DFT results

HSE06 ΔSCF on r2SCAN+rVV10 geometries gives a surface O atom (bonded to 2 Hf, and to Al of the adsorbate; 0.7 Å below the adsorbate-free surface's top heavy atom) beside the adsorbed product of the step O-AlMeCl* + H2O → O-AlCl(OH)* + CH4 (earlier: AlMe2Cl monomer binds at O-H and loses Me as CH4) on hydroxylated monoclinic HfO2(-111), with 2.3 terminal OH and 2.3 bridging OH per nm² (coverage 0.76 per nm²) (remark: its lab check passed, but had no case like this; the product may have lower forms) a BE(O 1s) relative to E_vac of the surface prior to adsorption (single-line experimental calibration) of 535.29 eV and an O 1s chemical shift referenced to the substrate's own O 1s line of 0.10 eV.